Crystal	System	Functional	Remark	Result
amorphous Ga-Zn oxide (Ga:Zn = 5:1)	Ga atom (bonded to 4 O; to 5 O without the defect; 2.27 Å from the defect) at an O vacancy holding one H (charge +1; as H on metal; the missing O was bonded to 3 Ga; nearest metals Ga at 1.9 Å, Ga at 2.0 Å, Ga at 2.3 Å, Ga at 3.4 Å and Ga at 3.4 Å)	HSE06 on r²SCAN geometries	such values missed their lab check; a learned potential made the glass; the sign means little, as η is near 1	⁷¹Ga quadrupole coupling constant (C_Q) -14.4 MHz
amorphous In-Ga oxide (In:Ga = 3:1)	Ga atom (bonded to 4 O; 3.09 Å from the defect) at an O vacancy (charge +2; the missing O was bonded to 3 In; nearest metals In at 2.5 Å, In at 2.6 Å, In at 2.9 Å, Ga at 3.1 Å and In at 3.2 Å)	LAK on r²SCAN geometries	such values missed their lab check; a learned potential made the glass; includes a lasting rearrangement of the glass	⁷¹Ga quadrupole coupling constant (C_Q) 25.4 MHz
amorphous In-Ga-Zn oxide (In:Ga:Zn = 1:2:1)	Ga atom (bonded to 5 O; 3.92 Å from the defect) at an O vacancy holding one H (charge +1; as H on metal; the missing O was bonded to 1 In and 2 Ga; nearest metals Ga at 1.9 Å, In at 2.1 Å, Ga at 2.4 Å, Zn at 2.8 Å and In at 3.6 Å)	HSE06 on r²SCAN geometries	such values missed their lab check; a learned potential made the glass	⁷¹Ga quadrupole coupling constant (C_Q) 20.5 MHz
amorphous multicomponent oxide with In, Ga and Zn cations in a mole ratio of 3:2:1	Ga atom (bonded to 4 O; 3.45 Å from the defect) at an O vacancy holding one H (charge -1; as H on metal; the missing O was bonded to 1 In and 2 Ga; nearest metals Ga at 1.8 Å, In at 2.4 Å, Ga at 2.8 Å, In at 3.4 Å and Ga at 3.5 Å)	LAK on r²SCAN geometries	such values missed their lab check; a learned potential made the glass; it may ionize in a larger cell; metals trap two of the electrons, and in HSE06 such forms are almost never as stable as charge +1	⁷¹Ga quadrupole coupling constant (C_Q) -9.6 MHz
non-crystalline Ga-Zn oxide of metal composition Ga:Zn = 1:2	Ga atom (bonded to 4 O at 1.84 to 1.92 Å), sample 7, generated by quenching, no defect introduced	r²SCAN with semicore states	such values missed their lab check; a learned potential made the glass	⁷¹Ga quadrupole coupling constant (C_Q) 15.2 MHz
non-crystalline Ga-Zn oxide of metal composition Ga:Zn = 2:1	Ga atom (bonded to 5 O; 3.84 Å from the defect) at interstitial H (charge -1; as H on metal; nearest metals Ga at 1.6 Å, Zn at 2.1 Å, Ga at 2.3 Å, Ga at 2.9 Å and Ga at 3.1 Å)	r2SCAN	such values missed their lab check; a learned potential made the glass; usually not the lowest form at this charge; includes a lasting rearrangement of the glass; the sign means little, as η is near 1	⁷¹Ga quadrupole coupling constant (C_Q) 19.2 MHz; ηQ 0.93
non-crystalline In-Ga oxide of metal composition In:Ga = 2:1	Ga atom (bonded to 4 O; to 5 O without the defect; 3.80 Å from the defect) at interstitial H (charge -1; as a hydroxyl; nearest metals In at 2.4 Å, In at 2.5 Å, In at 2.5 Å, In at 2.6 Å and Ga at 3.0 Å)	HSE06 on r²SCAN geometries	such values missed their lab check; a learned potential made the glass; metals trap two of the electrons, and in HSE06 such forms are almost never as stable as charge +1; includes a lasting rearrangement of the glass; the sign means little, as η is near 1	⁷¹Ga quadrupole coupling constant (C_Q) 18.1 MHz
non-crystalline Ga-Zn oxide of metal composition Ga:Zn = 1:5	Ga atom (bonded to 4 O; 3.38 Å from the defect) at an O vacancy holding two H (charge 0; as two H on metals; the missing O was bonded to 2 Ga and 1 Zn; nearest metals Ga at 1.8 Å, Zn at 2.0 Å, Ga at 2.8 Å, Zn at 3.2 Å and Zn at 3.3 Å)	r2SCAN	such values missed their lab check; a learned potential made the glass; includes a lasting rearrangement of the glass	⁷¹Ga quadrupole coupling constant (C_Q) 9.2 MHz; ηQ 0.87
amorphous In-Ga oxide (In:Ga = 1:5)	Ga atom (neighbours O at 1.78, 1.85, 1.91 and 1.96 Å; nearest metal In at 3.10 Å; 1.64 Å from the defect) at an O vacancy (charge +2; the missing O was bonded to 3 Ga; nearest metals Ga at 1.6 Å, Ga at 2.4 Å, Ga at 3.1 Å, In at 3.3 Å and Ga at 3.6 Å)	HSE06 on r²SCAN geometries	such values missed their lab check; a learned potential made the glass; includes a lasting rearrangement of the glass	⁷¹Ga quadrupole coupling constant (C_Q) 35.0 MHz; ηQ 0.72
amorphous Ga2O3	Ga atom (bonded to 4 O; 3.11 Å from the defect) at an O vacancy (charge +2; the missing O was bonded to 4 Ga; nearest metals Ga at 2.1 Å, Ga at 2.1 Å, Ga at 2.3 Å, Ga at 2.4 Å and Ga at 3.1 Å)	r2SCAN	such values missed their lab check; a learned potential made the glass	⁷¹Ga quadrupole coupling constant (C_Q) 22.1 MHz; ηQ 0.29
amorphous multicomponent oxide with In, Ga and Zn cations in a mole ratio of 2:3:1	Ga atom (bonded to 4 O at 1.83 to 1.91 Å) (the higher in coupling of 2 such), sample 5, generated by quenching, no defect introduced	LAK on r²SCAN geometries	such values missed their lab check; a learned potential made the glass	⁷¹Ga quadrupole coupling constant (C_Q) -14.5 MHz
amorphous multicomponent oxide with In, Ga and Zn cations in a mole ratio of 1:4:1	Ga atom (bonded to 4 O at 1.81 to 1.89 Å), sample 6, generated by quenching, no defect introduced	LAK on r²SCAN geometries	such values missed their lab check; a learned potential made the glass	⁷¹Ga quadrupole coupling constant (C_Q) -11.3 MHz
non-crystalline In-Ga oxide of metal composition In:Ga = 1:2	Ga atom (bonded to 5 O; 2.23 Å from the defect) at an O vacancy (charge +2; the missing O was bonded to 1 In and 2 Ga; nearest metals Ga at 2.1 Å, Ga at 2.2 Å, In at 2.9 Å, In at 3.3 Å and Ga at 3.4 Å)	r2SCAN	such values missed their lab check; a learned potential made the glass	⁷¹Ga quadrupole coupling constant (C_Q) 10.7 MHz; ηQ 0.64
amorphous multicomponent oxide with In, Ga and Zn cations in a mole ratio of 1:1:4	Ga atom (bonded to 4 O; 2.54 Å from the defect) at interstitial H (charge -1; as a hydroxyl; nearest metals Ga at 2.5 Å, Zn at 2.6 Å, Zn at 2.6 Å, Zn at 2.9 Å and Ga at 2.9 Å)	r2SCAN	such values missed their lab check; a learned potential made the glass; it may ionize in a larger cell; metals trap two of the electrons, and in HSE06 such forms are almost never as stable as charge +1	⁷¹Ga quadrupole coupling constant (C_Q) 15.2 MHz; ηQ 0.51
amorphous multicomponent oxide with In, Ga and Zn cations in a mole ratio of 1:3:6	Ga atom (bonded to 4 O; 3.16 Å from the defect) at interstitial H (charge -1; as H on metal; nearest metals Zn at 1.7 Å, Zn at 1.8 Å, Zn at 1.9 Å, Zn at 2.4 Å and Ga at 3.1 Å)	r2SCAN	such values missed their lab check; a learned potential made the glass; usually not the lowest form at this charge; includes a lasting rearrangement of the glass	⁷¹Ga quadrupole coupling constant (C_Q) 8.3 MHz; ηQ 0.64
amorphous In-Ga oxide (In:Ga = 1:1)	Ga atom (bonded to 5 O; 3.22 Å from the defect) at an O vacancy (charge +2; the missing O was bonded to 2 In and 1 Ga; nearest metals In at 2.1 Å, In at 2.7 Å, Ga at 3.0 Å, Ga at 3.0 Å and Ga at 3.2 Å)	r2SCAN	such values missed their lab check; a learned potential made the glass; includes a lasting rearrangement of the glass	⁷¹Ga quadrupole coupling constant (C_Q) -12.9 MHz; ηQ 0.65